- Sc₂Cu₆Ge (space group C2/m, monoclinic): r2SCAN electronic density of states near the Fermi level (within about 0.2 eV) 0.485 states/eV per atom
- YBiO₂Se (space group Cmcm, orthorhombic), +2.4% biaxial strain in the (100) plane, other dimensions held: PBEsol electron effective mass 0.60 m_e
- Sc2N3 (space group P-3m1): PBEsol (remark: doubtful) lattice parameter along the a axis 3.463 Å, lattice parameter c 5.456 Å
- PtAlNi (space group P3m1, trigonal): r2SCAN mean atomic volume 13.3 Å³ per atom
- SrPbZrVO6 (space group F-43m): r2SCAN E_form -2.87 eV per atom
- Mg₄LaAl₃ (space group P4/mmm, tetragonal), -2% biaxial strain in the (100) plane: r2SCAN lattice parameter c 8.941 Å, ρ 2.804 g/cm3, ⟨d_NN⟩ 2.790 Å, minimum first-shell distance around Al 2.457 Å, longest Al bond length in the first coordination shell 2.808 Å, out-of-plane strain normal to (100) 1.312 %
- ScNb₄Fe₅ (space group P4/mmm, tetragonal): MACE-MPA-0 (machine-learned potential) (remark: without LO-TO splitting) highest Γ-point phonon frequency 238 cm^-1
- rock-salt ScP (space group Fm-3m, cubic): PBEsol (remark: without LO-TO splitting) highest Γ-point phonon frequency 323 cm^-1